Simulation summary

## Ge2STe in Cm, neutral interstitial hydrogen atom (H_i), supercell of 36 atoms
GGA-PBE results
calculated width of the largest electronic gap close to EF: 0.630 eV
calculated energy gap between occupied and unoccupied states: 0.000 eV